1. HBr adsorbed on the clean InP(110) surface, coverage 0.68 per nm², reacted: split into Br (on In) and H (on P), 1 Br-H bond opened: ωB97M-V//r²SCAN+rVV10 (remark: the same calculation in r2SCAN+rVV10 missed its lab check; other products may be lower) reactive chemisorption energy, gas-phase reference (negative = exothermic) -1.60 eV
2. H2Se adsorbed on Ru(0001), with a quarter layer of O in hcp hollows (2×2), coverage 0.99 per nm², reacted: split into SeH (on Ru) and H (on Ru), 1 Se-H bond opened: rev-vdW-DF2 (remark: not checked against measurements; other products may be lower) reactive chemisorption energy, gas-phase reference (negative = exothermic) -1.92 eV
3. Al(NMe2)3 adsorbed on α-cristobalite SiO2(101) with 4.9 single silanols per nm², coverage 0.61 per nm², reacted: AlC6H19N3 (with H from the surface, on O): r²SCAN+rVV10 (remark: this method missed its lab check; counts from the monomer, though the vapour can be largely dimers; other products may be lower) reactive chemisorption energy, gas-phase reference (negative = exothermic) -3.23 eV
4. GaEt3 adsorbed on bare Si(100), with buckled dimers (p(2×2)), coverage 0.85 per nm², reacted: split into GaC4H10 (on Si) and C2H5 (on Si), 1 Ga-C bond opened: RPBE-D3//r²SCAN+rVV10 (remark: the same calculation in r2SCAN+rVV10 missed its lab check; other products may be lower) reactive chemisorption energy, gas-phase reference (negative = exothermic) -2.77 eV
5. clean beta-phase Si3N4(0001) substrate after O3 adsorption, coverage 0.67 per nm², reacted: split into O (on Si) and O2 (on N and Si), 1 O-O bond opened: RPBE-D3//r²SCAN+rVV10 (remark: not checked against measurements; the surface is metastable, as it has a lower form; other products may be lower) reactive chemisorption energy, gas-phase reference (negative = exothermic) -4.79 eV
6. BiCl3 adsorbed on bare Cu(111), coverage 1.14 per nm², reacted: split into Bi (on Cu) and 3 × Cl (on Cu), 3 Bi-Cl bonds opened: vdW-DF2 (remark: the same calculation in r2SCAN+rVV10 missed its lab check; other products may be lower) reactive chemisorption energy, gas-phase reference (negative = exothermic) -1.91 eV
7. GaMe3 adsorbed on chlorinated rutile TiO2(110), with 2.6 terminal Cl and 2.6 bridging Cl per nm², coverage 0.87 per nm², reacted: split into GaCH3 (on Cl and O) and C2H6 (unbound), 2 Ga-C bonds opened and 1 C-C bond formed: rev-vdW-DF2//r²SCAN+rVV10 (remark: not checked against measurements; electrons probably enter the slab's conduction band, so it's sensitive to the cell and method; depends on the slab's thickness; other products may be lower) reactive chemisorption energy, gas-phase reference (negative = exothermic) -2.55 eV
8. Hf(NMe2)4 adsorbed on Ge(100)-(2×1), with one OH and one H on each dimer, and every OH on the same side of the row, coverage 0.78 per nm², reacted: HfC8H26N4O (with H2O from the surface, on Ge and O): RPBE-D3//r²SCAN+rVV10 (remark: not checked against measurements; other products may be lower) reactive chemisorption energy, gas-phase reference (negative = exothermic) -2.25 eV
9. InCl3/cubic TaN(100) adsorption system (bare surface, distorted), coverage 0.65 per nm², reacted: split into InCl2 (on Ta) and Cl (on Ta), 1 In-Cl bond opened: rev-vdW-DF2 (remark: the same calculation in r2SCAN+rVV10 missed its lab check; the thin slab distorts; counts from the monomer, though the vapour can be largely dimers; the surface is metastable, as it has a lower form; other products may be lower) reactive chemisorption energy, gas-phase reference (negative = exothermic) -5.09 eV
10. hydroxylated monoclinic HfO2(-111) (2.3 terminal OH and 2.3 bridging OH per nm²) with adsorbed F2, coverage 0.76 per nm², reacted: split into 2 × F (on Hf), 1 F-F bond opened: HSE06-D3//r²SCAN+rVV10 (remark: not checked against measurements; other products may be lower) reactive chemisorption energy, gas-phase reference (negative = exothermic) -4.51 eV
11. BuPO3H2 adsorbed on bare RuO2(110), coverage 0.85 per nm², reacted: split into C4H10PO3 (on Ru) and H (on O), 1 O-H bond opened: rev-vdW-DF2 (remark: the same calculation in r2SCAN+rVV10 missed its lab check; other products may be lower) reactive chemisorption energy, gas-phase reference (negative = exothermic) -3.52 eV
12. hexafluoroacetylacetone (enol) adsorbed on bare monoclinic ZrO2(-111), coverage 0.75 per nm², reacted: split into C5HO2F6 (on Zr) and H (on O), 1 O-H bond opened: ωB97M-V//r²SCAN+rVV10 (remark: not checked against measurements; other products may be lower) reactive chemisorption energy, gas-phase reference (negative = exothermic) -2.96 eV